Computed values

We ran RPBE on r2SCAN geometries on vacancy-mediated migration of Os in N₃Nb₄ (I4/mmm) (Nb-site substitutional–vacancy pair, vacancy also on the Nb site) (remark: not checked against measurements; activation energies built on it missed their lab check) and found that its migration barrier within the (001) plane is 3.12 eV, its upper limit on the migration energy for diffusion in all three dimensions is 3.83 eV and its maximum saddle-point energy of the dopant-moving jumps, with the lowest dopant–vacancy pair as zero is 2.63 eV.